{"compound": "Mo₂W", "space_group": "#164", "method": "DFT-r2SCAN", "theoretical band gap [eV]": 0.00}
{"compound": "Sr2ZrSnO6", "space_group": "Amm2", "method": "mBJ", "theoretical band gap [eV]": 4.15}
{"compound": "Al₂As₃Ga", "space_group": "#156", "method": "PBE0@PBE", "theoretical band gap [eV]": 2.60}
{"compound": "B82 InNi₂", "system": "at 4 GPa", "method": "TPSS", "theoretical band gap [eV]": 0.00}
{"compound": "W2MoReS8", "space_group": "Imm2", "system": "-3.6% uniaxial strain along [100], other dimensions held", "method": "optB88-vdW", "theoretical band gap [eV]": 0.00}
{"compound": "MoSn₂", "space_group": "#180", "method": "DFT-r2SCAN", "theoretical band gap [eV]": 0.35}
{"compound": "CdPb₃Se₃Te", "space_group": "#8", "method": "HSEsol", "remark": "doubtful: the gap is so narrow that the bands may be crossed or inverted", "theoretical band gap [eV]": 0.12}
{"compound": "Fe₃NiSi₈", "space_group": "#47", "method": "DFT-PBE", "theoretical band gap [eV]": 0.00}